Simulation summary

compound; space group; theory; result
SnMo3SiN5; P2/m; r²SCAN+rVV10; "largest atomic moment 0.86 μB; magnetisation 0.00 T; size of the spin polarisation at Fermi level 0.00 %; lead of parallel spins over the best other order -70 meV per magnetic atom"
ZnBe2Si3N6; Pm; r²SCAN; net moment 0.00 μB/atom
Ni2FeF7; P-1; r²SCAN+U; "largest atomic moment 4.07 μB; magnetisation 0.08 T; lead of parallel spins over the best other order -54 meV per magnetic atom"
LaIn2; Imma; r²SCAN; energy of formation -0.67 eV/atom
BaAg2O2; I4_1/amd; r²SCAN; "density 6.90 g/cm³; energy above competing phases 17 meV/atom; cohesive energy 3.97 eV/atom"
NaAgO2; I41/amd; the learned potential PET-MAD, at its own relaxed structure and not DFT's; "volume in a learned potential, at its own relaxed structure 12.42 Å³ per atom; formation energy in a learned potential, at its own relaxed structures -0.794 eV per atom; energy above rivals in a learned potential, at its own relaxed structures 40 meV per atom"
YW4B; Cmcm; r²SCAN; volume 16.5 Å³/atom
BiMoO3; R3c; r²SCAN+rVV10; "largest atomic moment 1.47 μB; magnetisation 0.00 T; lead of parallel spins over the best other order -64 meV per magnetic atom"
Li2Fe3Pd3Ga8; Pm-3m; r²SCAN; energy of formation -0.27 eV/atom
Cu2Al2O5; C2/m; r²SCAN; "largest atomic moment 0.64 μB; magnetisation 0.00 T; lead of parallel spins over the best other order -18 meV per magnetic atom"
SiB2O5; Pbam; r²SCAN; bulk modulus 272 GPa
MnIr4Ga; P-6m2; r²SCAN; volume 14.1 Å³/atom
CaMgBe4P4; P-3m1; r²SCANh; computed band gap 1.40 eV
FeGeS2; C222; r²SCAN+rVV10; "density 3.82 g/cm³; energy above competing phases 33 meV/atom; cohesive energy 4.18 eV/atom"
WMoRe4C4; P-6m2; r²SCAN; net moment 0.00 μB/atom
Co3Ni4Pd; R-3m; r²SCAN; computed band gap 0.00 eV
Mn3WO6; Pa-3; r²SCAN+U; computed band gap 1.71 eV
CaSn(CO3)2; P-1; r²SCAN+rVV10; "density 3.61 g/cm³; energy above competing phases 94 meV/atom; cohesive energy 5.76 eV/atom"
Ti2CuSn; Pmmn; r²SCAN; "largest atomic moment 0.88 μB; magnetisation 0.00 T; size of the spin polarisation at Fermi level 0.00 %; lead of parallel spins over the best other order -16 meV per magnetic atom"
V2ZnSn2; P3m1; r²SCAN; net moment 0.17 μB/atom
MgB12H9; P-3m1; r²SCAN; "shear modulus 27 GPa; Young's modulus 66 GPa"
Li2CoNi6Ga3; I4/mmm; r²SCAN; volume 11.3 Å³/atom
Al3C2N; P2/m; r²SCAN; volume 11.1 Å³/atom
Fe6C; C2/m; r²SCAN with spin-orbit coupling, self-consistent; "self-consistent anisotropy constant K in r2SCAN 0.11 MJ/m³; self-consistent anisotropy energy per magnetic atom in r2SCAN 0.009 meV"